An In atom (bonded to 5 O; to 6 O without the defect; 2.98 Å from the defect) at interstitial H (charge -1; as a hydroxyl; nearest metals Zn at 2.3 Å, Zn at 2.5 Å, Zn at 2.7 Å, In at 2.7 Å and In at 2.8 Å) in amorphous phase of In-Ga-Zn-O with 4:2:3 cation stoichiometry was studied in HSE06 on r2SCAN geometries (remark: such values missed their lab check, which had only other elements; a learned potential made the glass; it may ionize in a larger cell; metals trap two of the electrons, and in HSE06 such forms are almost never as stable as charge +1), where its quadrupole coupling C_Q of ¹¹⁵In equals 286 MHz. Ti diffusing interstitially in monoclinic HZO (space group Pc) (an ordered alloy, path: the lowest for long-range travel along one line, charge +2) was studied in DFT (PBEsol) (remark: depends on the cell's size; a change of spin could lower the barrier; a rival form or path lies close; the supercell may bias an open shell's anisotropy; not checked against measurements), where its slope of the migration barrier with tensile biaxial strain in the (001) plane equals -87 meV/% and its slope of the migration barrier with tensile strain under uniaxial stress along [100] equals -68 meV/%.